Within r2SCAN+SOC, Cl at the C position (Cl(C)) in CV2 (P-3m1, trigonal) (1/9 substitution) is found to have an electronic density of states near the Fermi level (within about 0.4 eV) of 0.588 states/eV per atom.
Within DFT (PBEsol), a free-standing 2D crystal of SnZrTe3S (remark: doubtful) is found to have a work function Φ of 5.16 eV.